{"formula": "PbO2(001) surface", "sg": "C2/m", "case": "8.4 Å film", "xc": "TM", "E_vac − E_CBM [eV]": 7.08}
{"formula": "ScZrP2(110) surface", "sg": "P4/mmm", "case": "10.5 Å film", "xc": "DFT-PBEsol", "E_surf [J m⁻²]": 0.87}